First-principles data

crystal  symmetry  functional  E − E(P63mc) [meV per atom]
SiC  P6_3/mmc  PET-OMat-S (machine-learned potential)  787.2